Calculated properties

HISS gives Ni substituting for Cd in cinnabar CdTe in P3121 (8.33% Ni) (remark: doubtful) a total spin magnetic moment of the cell of 2 μB and a largest local spin magnetic moment μ_spin of 1.617 μB.
r2SCAN+D3(BJ) predicts that arsenic-site germanium in hexagonal Rb2NaAs in P63/mmc, no. 194 (site fraction 1/8) has a total spin magnetic moment of the cell of 1 μB and a largest local spin magnetic moment μ_spin of 0.452 μB.
PBEsol predicts that indium-site hafnium in chalcopyrite copper indium telluride (site fraction 1/8) has a total spin magnetic moment of the cell of 0.921 μB and a largest local spin magnetic moment μ_spin of 0.319 μB.
r2SCAN+rVV10 gives tungsten-site tantalum in trigonal Rb3NaW2O8 in P-3m1, no. 164 (site fraction 1/6) a total spin magnetic moment of the cell of 1 μB and a largest local spin magnetic moment μ_spin of 0.386 μB.
LDA predicts that tungsten-site tin (next to 6 Te) in trigonal W2Mo2STe7 in P3m1, no. 156 (site fraction 1/6) (remark: doubtful: the moment doesn't fit the electron count, so bands are partly filled on this k-mesh) has a total spin magnetic moment of the cell of 0.636 μB and a largest local spin magnetic moment μ_spin of 0.161 μB.
DD-r2SCANH predicts that indium-site zinc (next to 1 Cl and 5 I) in orthorhombic ordered InCl0.25I0.75 in Cmmm, no. 65 (site fraction 1/16) has a total spin magnetic moment of the cell of 1 μB and a largest local spin magnetic moment μ_spin of 0.429 μB.
r2SCAN+rVV10 predicts that copper-site iridium in 2H delafossite YCuO2 (doped with 12.5% iridium) has a total spin magnetic moment of the cell of 2 μB and a largest local spin magnetic moment μ_spin of 1.544 μB.
HSE12 gives sulfur-site antimony (site 2 of 3) in hexagonal Mo3VS6Se2 in P-6m2, no. 187 (site fraction 1/18) a total spin magnetic moment of the cell of 2.004 μB and a largest local spin magnetic moment μ_spin of 1.375 μB.
TASK gives a neutral Al vacancy in Sc3InAl2N6 in P2/m (24-atom cell) (remark: doubtful: the cell, or its vacuum, may be too small for this result) a total spin magnetic moment of the cell of 1 μB and a largest local spin magnetic moment μ_spin of 0.276 μB.
r²SCAN predicts that V substituting for Cd (site 3 of 4) in Cd4Hg3Te7 in C2 (1 in 8) has a total spin magnetic moment of the cell of 2.944 μB and a largest local spin magnetic moment μ_spin of 2.616 μB.
r²SCAN gives a neutral aluminum-on-phosphorus antisite defect (site 2 of 4) in orthorhombic Ga5AlP6 in Pmm2, no. 25 (simulation box of 24 atoms) (remark: doubtful: the moment doesn't fit the electron count, so bands are partly filled on this k-mesh) a total spin magnetic moment of the cell of 0.777 μB and a largest local spin magnetic moment μ_spin of 0.112 μB.
mBEEF predicts that a neutral H vacancy (site 2 of 3) in Rb4KH5 in R-3m (40-atom cell) has a total spin magnetic moment of the cell of 1 μB and a largest local spin magnetic moment μ_spin of 0.018 μB.
TASK predicts that a neutral Cu interstitial in NaAlPH in P63mc (72-atom cell) (remark: doubtful) has a total spin magnetic moment of the cell of 0.250 μB and a largest local spin magnetic moment μ_spin of 0.008 μB.
HSE06 predicts that a neutral bromine monovacancy (next to 2 Ge and 1 Pb) in a sheet of PbGe2Br6 (simulation box of 27 atoms) (remark: doubtful) has a total spin magnetic moment of the cell of 1 μB.
vdW-DF2 gives cadmium-site antimony (next to 1 Se and 3 Te) in orthorhombic Cd3ZnSeTe3 in Pmm2, no. 25 (site fraction 1/12) (remark: doubtful: the moment doesn't fit the electron count, so bands are partly filled on this k-mesh) a total spin magnetic moment of the cell of 0.750 μB and a largest local spin magnetic moment μ_spin of 0.176 μB.
PBEsol predicts that a neutral palladium monovacancy in hexagonal CaPdO3 in P6322, no. 182 (simulation box of 30 atoms) (remark: doubtful) has a total spin magnetic moment of the cell of 0.420 μB and a largest local spin magnetic moment μ_spin of 0.050 μB.